{"compound": "α-cristobalite SiO2(101) slab bearing 4.9 single silanols (≡Si-OH) per square nanometer of surface", "system": "band of the antisymmetric deformation of CH3 bonded to C (2 modes per cell) at the reacting site after the step O-H* + Ru(EtCp)(dmpd) → O-Ru(EtCp)* + Hdmpd (dmpd = 2,4-dimethylpentadienyl), in-plane cell area of 1.6 nm²", "method": "rev-vdW-DF2", "remark": "such values missed their lab check in r2SCAN+rVV10; the product may have lower forms", "harmonic vibrational frequency (intensity-weighted average) [cm^-1]": 1453}
{"compound": "Ge-O cleavage by aqueous HO2⁻ (O-O bond preserved) in a Ge(OH)3-OGe(OH)3 cluster representing GeO2", "system": "extra explicit waters: 3, etchant: 1 M, mechanism: associative", "method": "ωB97M-V/C-PCM//B3LYP-D4", "remark": "this method missed its lab check", "Gibbs free energy of activation ΔG‡ at 25 °C for the greatest climb from the reactants or any previously reached minimum [kJ mol⁻¹]": 48.3, "common logarithm of the transition-state theory (TST) rate per bond per second in 1 molar etchant at 25 °C": 4.3}
{"compound": "single Re adatom on freestanding graphene with a six-atom vacancy where one complete ring is removed", "system": "as adsorbed, periodic sheet model with 66 atoms", "method": "r²SCAN+rVV10", "work function Φ from the vacuum level on the atom's side [eV]": 4.97}
{"compound": "SrHfO3 (perovskite, 8 f.u.) with 1 N-for-O and 1 F-for-O substitutions", "system": "lowest-energy config. found, stress = 0, SG P1, pseudocubic a ≤ b ≤ c", "method": "LDA", "remark": "not checked against measurements", "cell length a [Å]": 4.025, "lattice constant b [Å]": 4.033, "unit-cell edge length c [Å]": 4.073, "cell volume divided by the number of formula units [Å³]": 66.12, "average M–X–M angle between connected octahedra [deg]": 155.3, "maximum lattice angle deviation from 90° [deg]": 0.5}
{"compound": "single Cl_Si defect 1.9 Å beneath the Si-terminated PtSi(011) surface", "system": "lattice parameters b < a < c", "method": "RPBE on rescaled rev-vdW-DF2 geometries", "remark": "the same calculation in rev-vdW-DF2 missed its lab check on pure metals; metastable, as a structure with a displaced host atom lies over 1 eV lower", "energy to replace one silicon atom with chlorine, referred to gaseous HCl less half a molecule of H2 and to solid silicon [eV]": 3.81, "energy of segregation from the corresponding site 5.1 Å deep to this site (negative if favorable) [eV]": 0.33}
{"compound": "a-HfO2 with a surface OH coverage of 6.7 per nm²", "system": "reaction O-H* + HfCl4 → O-HfCl3* + HCl at a full inhibitor layer of butylamine (bound by BuNH2 + OH* → C4H10N* + H2O; 4.2 per nm²), less one molecule per cell,, A = 1.19 nm² per cell", "method": "ωB97M-V//r²SCAN+rVV10", "remark": "not checked against measurements; one patch of a glass that a learned potential made; the separated products may be too high", "overall reaction energy, separated reactants to separated products [eV]": -1.16}
{"compound": "non-crystalline InGaZnO4", "system": "O atom (bonded to 3 In; 3.09 Å from the defect) at interstitial H (charge +1; as a hydroxyl; nearest metals Ga at 2.5 Å, Zn at 2.6 Å, Zn at 2.7 Å, In at 2.7 Å and Zn at 3.1 Å)", "method": "r2SCAN", "remark": "not checked against measurements; a learned potential made the glass; without the cell's charged background, about 0.2 eV higher per unit of positive charge; with the core hole its sign may differ", "initial-state O 1s core-level shift (CLS) from the mean O binding energy in the defect-free film [eV]": -0.28, "initial-state chemical shift of the O 1s XPS binding energy from the same atom's defect-free value [eV]": 0.00}
{"compound": "gaseous RuF2(CO)2", "system": "name: dicarbonyldifluororuthenium", "method": "ωB97X-D3(BJ)", "remark": "a ground state's spin is unsure", "zero-point energy [eV]": 0.575, "minimum harmonic frequency ω_min [cm^-1]": 70, "highest harmonic frequency ω_max [cm^-1]": 2200}
{"compound": "anatase titanium dioxide", "space_group": "I41/amd", "system": "manganese-for-titanium substitution (Mn(Ti))", "method": "r2SCAN", "remark": "this charge state isn't settled", "net atomic charge of Mn from Bader analysis, defect charge state +2 [e]": 2.10}
{"compound": "N2/porous graphene (one molecule, free-standing sheet, one C6 ring removed, 6 rim atoms with one H each)", "method": "RPBE-D3(0) on r²SCAN+rVV10 geometries", "remark": "r2SCAN+rVV10 missed its lab check on the few such cases measured", "energy of the physisorbed state relative to the separated adsorbate and surface [eV]": -0.155}
{"compound": "In-Ga-O in the amorphous phase (In:Ga at. ratio 1:2)", "system": "O atom (neighbours Ga at 1.97 Å (which has 4 O), Ga at 2.02 Å (5 O), In at 2.17 Å (6 O), Ga at 2.24 Å (4 O); 2.66 Å from the defect) at an O vacancy (charge +1; the missing O was bonded to 3 Ga; nearest metals Ga at 1.6 Å, Ga at 1.9 Å, Ga at 2.2 Å, In at 3.2 Å and Ga at 3.7 Å)", "method": "LAK on r²SCAN geometries", "remark": "not checked against measurements; a learned potential made the glass; this form is never the stable one in HSE06", "contact hyperfine parameter for O-17 [MHz]": -117, "smallest-magnitude principal value of the ¹⁷O hyperfine tensor [MHz]": -98.0, "principal value of A(¹⁷O) with the second-largest magnitude [MHz]": -99.0, "oxygen-17 principal hyperfine parameter A of largest magnitude [MHz]": -156}
{"compound": "sp²-bonded amorphous phase of BN", "system": "one Ne atom", "method": "transition-state theory on r²SCAN on r²SCAN+rVV10 geometries", "remark": "not checked against measurements; the glass is a bond-switching model; uncertain by an order of magnitude or more; a real film may be far more permeable", "log10 permeability in mol/(m s Pa) at 25 °C (dilute-gas limit, median of 5 cells)": -43.4, "log10 permeability in mol/(m s Pa) at 200 °C (dilute-gas limit, median of 5 cells)": -32.5, "log10 permeability in mol/(m s Pa) at 400 °C (dilute-gas limit, median of 5 cells)": -27.0}
{"compound": "H interstitial in an Ru(0001)/amorphous HfO2/Ru(0001) stack", "system": "located in the electrode at a distance of 3.2 Å from interface #1, areal concentration 10.5×10¹³ cm⁻²", "method": "LAK", "remark": "one site in one model; not checked against measurements", "defect formation energy for electrons exchanged with the electrode Fermi level, with respect to H2 molecules [eV]": 0.35}
{"compound": "single interstitial Tl atom in a-SiO2", "system": "for q = +1, averaged over cells with only the lowest-energy site of each counted", "method": "r2SCAN", "remark": "this method missed its lab check; a learned potential made the glass", "nearest-neighbor distance of Tl [Å]": 2.88}
{"compound": "gaseous TaCl4(OSiMe3)", "system": "name: tetrachloro(trimethylsiloxo)tantalum", "method": "PBE0-D3(BJ)//ωB97X-D3(BJ)", "remark": "not checked against measurements", "first vertical ionization energy [eV]": 10.13, "adiabatic ionization energy (cation is a weakly bound complex of fragments) [eV]": 9.21, "vertical EA [eV]": 1.74, "adiabatic electron affinity (EA_a) [eV]": 2.03, "vertical photodetachment energy of the anion [eV]": 2.42}
{"compound": "wurtzite GaN with 8.33% Ca and 8.33% Sn on the cation sublattice", "system": "stress-free, Ga40Ca4Sn4N48 SQS supercell, one configuration", "method": "r²SCAN+rVV10", "remark": "not checked against measurements", "vL along c at constant D [km s⁻¹]": 7.46}
{"compound": "*Al(CH3CH(CH2)CH3)3I → *Al(CH3CH(CH2)CH3)2I + *CH3CH(CH2)CH3 on Al3Ta(110) (Al-terminated)", "method": "r²SCAN+rVV10//rev-vdW-DF2", "remark": "the same calculation in rev-vdW-DF2 missed its lab check; only an estimate, as no saddle converged", "intrinsic activation energy of the surface step, from the adsorbed reactant [eV]": 0.59}
{"compound": "rock salt Al0.67Sc0.33N with Mg on 12.5% of the cation sites and compensating vacancies on 4.17% of the N sites", "system": "stress-free, one quasi-random Al26Sc16Mg6N46 cell", "method": "LDA", "remark": "not checked against measurements", "a-axis lattice parameter [Å]": 4.222}
{"compound": "an isolated pair of neutral Cu and Se atoms", "system": "lowest electronic state found, relative to the separate atoms", "method": "scalar-relativistic ωB97M-V", "remark": "not checked against measurements", "interaction energy at a separation of 0.25 Å [eV]": 10060.9, "interaction energy at a separation of 0.3 Å [eV]": 6643.9, "interaction energy at a separation of 0.35 Å [eV]": 4391.6, "interaction energy at a separation of 0.4 Å [eV]": 2999.3, "interaction energy at a separation of 0.45 Å [eV]": 2135.0, "interaction energy at a separation of 0.5 Å [eV]": 1562.8}
{"compound": "free pair of neutral sodium and zirconium atoms", "system": "minimum-energy electronic state among those found", "method": "scalar-relativistic r²SCAN", "E(next) − E(lowest) for the electron configurations found at R = 1.2 Å [eV]": 0.58, "E(next) − E(lowest) for the electron configurations found at R = 1.3 Å [eV]": 0.19, "E(next) − E(lowest) for the electron configurations found at R = 1.4 Å [eV]": 0.27, "E(next) − E(lowest) for the electron configurations found at R = 1.5 Å [eV]": 0.54, "E(next) − E(lowest) for the electron configurations found at R = 1.6 Å [eV]": 0.56, "E(next) − E(lowest) for the electron configurations found at R = 1.8 Å [eV]": 0.60}
{"compound": "attack of HF(aq) that breaks the Si–N bond of Si(OH)3-NHSiF3 (a cluster representing silicon nitride)", "system": "extra explicit waters: 3, etchant: 1 M, mechanism: associative", "method": "LC-ωPBE-D3(BJ)/SMD//B3LYP-D4", "remark": "this method missed its lab check", "ΔG(separated reactants → reactant complex) at 25 °C [kJ mol⁻¹]": 18.3, "free energy of activation from the separated reactants to the first transition state at 25 °C (Si–F bond formation with 2 hydrogen transfers) [kJ mol⁻¹]": 59.4, "relative Gibbs energy of intermediate 1 (adduct, 25 °C, separated reactants = 0) [kJ mol⁻¹]": 21.8, "G_rel of the 2nd TS (H transfer, 25 °C, reference: reactants at infinite separation) [kJ mol⁻¹]": 44.5, "second-intermediate free energy referenced to the free reactants (adduct, 25 °C) [kJ mol⁻¹]": 15.5, "ΔG of the product complex vs. separated reactants (25 °C) [kJ mol⁻¹]": -22.8}
{"compound": "crystalline germanium (Fd-3m) with 6.8×10²⁰ cm⁻³ of indium impurities occupying 1.56% of the lattice sites", "system": "neutral dopants in a periodic supercell, undoped r2SCAN lattice parameters, without SOC, CBM taken at L", "method": "r2SCAN", "remark": "not checked against measurements", "E_VBM − EF of the pure host at equal hole concentration with a homogeneous compensating background charge [eV]": 0.327}
{"compound": "AlEt3 adsorbed on bare Ge(100), with buckled dimers (p(2×2))", "system": "coverage 0.78 per nm², reacted: split into AlC4H10 (on Ge) and C2H5 (on Ge), 1 Al-C bond opened", "method": "ωB97M-V//r²SCAN+rVV10", "remark": "the same calculation in r2SCAN+rVV10 missed its lab check; counts from the monomer, though the vapour can be largely dimers; other products may be lower", "adsorption energy of the reacted state relative to the gas-phase molecule (negative if exothermic) [eV]": -2.44}
{"compound": "water attack on the SiN_x model cluster Si(NH2)2F-N(SiH3)2 in the aqueous phase with rupture of the Si–N bond", "system": "associative pathway in pure water, 3 extra explicit H2O", "method": "PBE0-D3(BJ)/SMD//B3LYP-D4", "remark": "this method missed its lab check; the change with temperature is unreliable; probably overstates the barrier, as another protonated group would leave first; ωB97M-V's Si-N barriers are far below those from measured etch rates", "log10 of the pseudo-first-order Eyring rate constant per bond in s⁻¹ at 80 °C in pure water": 2.8, "log10 of the pseudo-first-order Eyring rate constant per bond in s⁻¹ at 160 °C in pure water": 2.5}